compound; space group; system; method; computed band gap [eV]
HfTi2ZrO8; I-4; -; r2SCAN meta-GGA; 3.66
Ti4InSiC2; P-6m2; (11-20) surface, 6.1 Å film; DFT (PBEsol); 0.00